| crystal | symmetry | method | result |
|---|---|---|---|
| trigonal Ag2 Ba1 S2 | P-3m1 | DFT (r2SCAN) | elastic constant C33 95.60 GPa; elastic constant C44 12.76 GPa; Poisson's ratio (Hill average) 0.343; longitudinal speed of sound in a polycrystal 3.772 km/s; transverse speed of sound in a polycrystal 1.844 km/s; elastic Debye temperature 213.6 K |
| rhombohedral Ge1 Nb3 Ta2 | R-3m | DFT (PBEsol) | elastic constant C33 334.2 GPa; elastic constant C44 67.25 GPa; Drude plasma energy (mean over directions) 4.076 eV; Drude plasma energy (in the basal plane) 4.132 eV; Drude plasma energy (along c) 3.961 eV; resistivity times mean free path, ρλ (mean over directions) 11.99 10⁻¹⁶ Ω m² |
| trigonal S6 Sn2 Te1 | P-31m | rVV10 | elastic constant C33 31.15 GPa; elastic constant C44 9.63 GPa; Poisson's ratio (Hill average) 0.276 |
| CdMg4SSe4 | I-4m2 | DFT (PBEsol) | elastic constant C33 58.67 GPa; elastic constant C44 22.88 GPa; Poisson's ratio (Hill average) 0.360; longitudinal speed of sound in a polycrystal 4.437 km/s; transverse speed of sound in a polycrystal 2.073 km/s; elastic Debye temperature 235.3 K |